crystal & system & theory & remark & result \\
\hline
gaseous RhFCl⁻ & triplet, anion of: chlorofluororhodium & ωB97X-D3(BJ) & - & Rh–F distance 1.980 Å; Rh–Cl distance 2.295 Å; Cl–Rh–F interatomic angle 180 ° \\
gaseous RhF2(NH2)⁻ & doublet, anion of: amidodifluororhodium & ωB97X-D3(BJ) & - & r(Rh-F) (center to ligand) 1.956 Å; Rh–N distance 1.961 Å; θ_F-Rh-F 172 °; F–Rh–N interatomic angle 93 ° \\
gaseous RhF3⁻ & doublet, anion of: rhodium trifluoride & ωB97X-D3(BJ) & a ground state's spin is unsure & r(Rh-F) (center to ligand) 1.933 Å; smallest ∠(F–Rh–F) 95 °; largest ∠F–Rh–F 171 ° \\
reactant adduct in the vapor-phase ligand-exchange step RhF₆ + Al(CH₃)₂Cl → RhClF₅ + Al(CH₃)₂F & S = 3/2 & ωB97X-D3(BJ) & - & scissile Rh–F bond distance 2.00 Å; Rh-F MBO (bond broken on reaction) 0.42; scissile Al–Cl bond distance 2.10 Å; Al-Cl MBO (bond broken on reaction) 1.18; Rh–Cl distance (bond formed in the reaction) 4.24 Å; Mayer bond order of the Rh–Cl bond formed in the reaction 0.00 \\
gaseous RhF(CO)3⁺ & doublet, cation of: tricarbonylfluororhodium & ωB97X-D3(BJ) & - & Rh–F distance 1.898 Å; distance from the Rh centre to the nearest ligand C atom 1.974 Å; max. central atom-ligand distance d(Rh-C) 2.024 Å; smallest ∠(C–Rh–C) 94 °; largest ∠C–Rh–C 172 °; smallest C–Rh–F bond angle 86 ° \\
gaseous RhF(CO)2⁺ & doublet, cation of: dicarbonylfluororhodium & ωB97X-D3(BJ) & - & Rh–F distance 1.851 Å; distance from the Rh centre to the nearest ligand C atom 1.899 Å; max. central atom-ligand distance d(Rh-C) 1.994 Å; θ_C-Rh-C 92 °; smallest C–Rh–F bond angle 96 °; max. bond angle C-Rh-F 173 ° \\
intermediate of the proton-transfer (protolysis) reaction RhF₆ + HI → RhF₅I + HF in the gas phase & quartet, whose only reacting bonds are the old Rh-F and the new H-F & ωB97X-D3(BJ) & - & scissile Rh–F bond distance 2.12 Å; Rh-F MBO (bond broken on reaction) 0.34; scissile H–I bond distance 5.16 Å; H-I MBO (bond broken on reaction) 0.00; Rh–I distance (bond formed in the reaction) 3.40 Å; Mayer bond order of the Rh–I bond formed in the reaction 0.02 \\
gaseous RhF4 & name: rhodium tetrafluoride & ωB97X-D3(BJ) & - & r(Rh-F) (center to ligand) 1.817 Å; smallest ∠(F–Rh–F) 90 °; largest ∠F–Rh–F 180 ° \\
reactant adduct in the vapor-phase ligand-exchange step RhF₆ + SiH₂Cl₂ → RhClF₅ + SiH₂ClF & S = 3/2 & ωB97X-D3(BJ) & - & scissile Rh–F bond distance 2.13 Å; Rh-F MBO (bond broken on reaction) 0.25; scissile Si–Cl bond distance 2.06 Å; Si-Cl MBO (bond broken on reaction) 1.07; Rh–Cl distance (bond formed in the reaction) 4.01 Å; Mayer bond order of the Rh–Cl bond formed in the reaction 0.00 \\
gas-phase formation of RhF₅I and HF from RhF₆ and HI by protonolysis & - & ωB97X-D3(BJ) & - & length of the reacting Rh–F bond in the first reactant 1.81 Å; Rh-F Mayer BO (reacting bond, reactant 1) 0.90; net charge on the Rh atom in reactant 1 by Hirshfeld partitioning 1.05 e; internuclear distance of the reacting H–I bond in the second reactant 1.61 Å; Mayer's bond order for the reacting hydrogen-iodine bond in the second-listed reactant 0.99 \\